First-principles data

1. CuGa3Te5 in P213: r²SCAN+rVV10 cell volume per atom 29 Å³/atom